First-principles data

According to PBEsol on r2SCAN+rVV10 geometries, a suspended 3-cation-layer-thick membrane cut parallel to the (100) plane of polar orthorhombic HfO₂ (Pmn2_1) (indices based on a 3.4 × 5.1 × 3.8 Å unit cell, bare surfaces) (remark: not checked against measurements) has an E(parent bulk) − E(monoclinic P21/c bulk) of 115.1 meV per cation.
According to one-shot HSE06 on r2SCAN+rVV10 orbitals and geometries, a freestanding (112)-oriented tetragonal Hf₀.₅Zr₀.₅O₂ (P42/nmc) thin film with a thickness of 8 cation layers (indices defined for lattice constants 3.6, 3.6, 5.2 Å, hafnium and zirconium occupying alternate planes, double-sided adsorption with 3 HCl per side in a 37 Å² cell) (remark: not checked against measurements) has an E(parent bulk) − E(monoclinic P21/c bulk) of 125.9 meV per cation.
At the r2SCAN on r2SCAN+rVV10 geometries level, a Pca2_1 ZrO₂ (010) slab in vacuum (2 cation layers) (polarization along c, fluorine substituted for oxygen 2:1 on both surfaces, 2 O replaced per surface per 27 Å² cell) (remark: not checked against measurements) shows an E(parent bulk) − E(monoclinic P21/c bulk) of 50.0 meV per cation.